First-principles data

When Ti3VN3 (space group Cm, monoclinic) (spin-orbit: if heavy) is calculated with linear response in r2SCAN, the electron-phonon coupling λ in r2SCAN, with any correction for spin-orbit coupling is 0.40.
When CrRu3B8 (space group P-6m2, hexagonal) (spin-orbit: if heavy) is calculated with linear response in r2SCAN, the electron-phonon coupling λ in r2SCAN, with any correction for spin-orbit coupling is 0.27.
When TcRu5B12 (space group P-62m, hexagonal) (spin-orbit: if heavy) is calculated with linear response in r2SCAN, the electron-phonon coupling λ in r2SCAN, with any correction for spin-orbit coupling is 0.30.